Within SevenNet-0 (machine-learned potential), a neutral germanium antisite on the silicon site (Ge_Si) in GeO₄Si in Cmmm, no. 65 (24-site supercell, all Δμ = 0 relative to the elemental phases) is found to have an energy of formation of 3.07 eV.
Within DFT (r2SCAN), a gallium-for-lead substitution (Ga_Pb) in A15 Nb₃Pb (sublattice concentration 1/8) is found to have an average DOS within approximately ±0.4 eV of the Fermi level of 1.082 states/eV per atom.